With a thermal average over PBEsol's bands (fitted to HSE06's, with spin-orbit coupling), we obtain for CsCl-type TlI (#221) a m*h,cond (HSE06 bands) of 0.419 mₑ. With a thermal average over PBEsol's bands (fitted to HSE06's, with spin-orbit coupling), we obtain for NaBeN (#187) (carriers: holes) a m*h,cond (HSE06 bands) of 1.152 mₑ. With a thermal average over PBEsol's bands (fitted to HSE06's), we obtain for β-MgH2 (#205) (carriers: holes) a m*h,cond (HSE06 bands) of 0.695 mₑ. Calculations on zinc-blende ZnTe (carriers: holes) with a thermal average over PBEsol's bands (fitted to HSE06's, with spin-orbit coupling) yield a m*h,cond (HSE06 bands) of 0.478 mₑ. Calculations on LiCoS2 (#164) (carriers: holes) with a thermal average over PBEsol's bands (fitted to HSE06's) yield a m*h,cond (HSE06 bands) of 0.359 mₑ. With a thermal average over PBEsol's bands (fitted to HSE06's, with spin-orbit coupling), we obtain for WB2Se3S (P3m1) (carriers: holes) a m*h,cond (HSE06 bands) of 0.606 mₑ. Calculations on 2H-WSeS (#186) (carriers: holes) with a thermal average over PBEsol's bands (fitted to HSE06's) yield a m*h,cond (HSE06 bands) of 0.703 mₑ. With a thermal average over PBEsol's bands (fitted to HSE06's), we obtain for LiRaH3 (#221) (carriers: holes) a m*h,cond (HSE06 bands) of 0.471 mₑ. Calculations on zinc-blende BeS (carriers: holes) with a thermal average over PBEsol's bands (fitted to HSE06's, with spin-orbit coupling) yield a m*h,cond (HSE06 bands) of 0.780 mₑ. With a thermal average over PBEsol's bands (fitted to HSE06's), we obtain for YHSe (P63/mmc) (carriers: holes) a m*h,cond (HSE06 bands) of 0.270 mₑ. With a thermal average over PBEsol's bands (fitted to HSE06's), we obtain for NaH (#194) (carriers: holes) a m*h,cond (HSE06 bands) of 1.045 mₑ.